DFT results

La-V-Al compound LaVAl$_{2}$ in P$\bar{1}$
functional: r2SCAN
maximum on-site magnetic moment: 1.65 μ_B
magnetic polarization J: 0.00 T
absolute spin polarisation at the Fermi level: 0.00 %

Ca-Mo-Fe compound CaMoFe in P2$_{1}$/m
functional: r2SCAN
maximum on-site magnetic moment: 2.81 μ_B
magnetic polarization J: 0.00 T
absolute spin polarisation at the Fermi level: 0.00 %
energy change from FM to the most stable non-FM ordering: -45 meV per magnetic atom

FeTiAsSe2 in P21/m
functional: r2SCAN+rVV10
maximum on-site magnetic moment: 2.64 μ_B
magnetic polarization J: 0.00 T
absolute spin polarisation at the Fermi level: 0.00 %
energy change from FM to the most stable non-FM ordering: -108 meV per magnetic atom

Co$_{3}$Pd$_{9}$Te$_{8}$ (cobalt palladium telluride) in C2
functional: r2SCAN
maximum on-site magnetic moment: 1.79 μ_B
magnetic polarization J: 0.00 T
absolute spin polarisation at the Fermi level: 0.00 %
energy change from FM to the most stable non-FM ordering: -43 meV per magnetic atom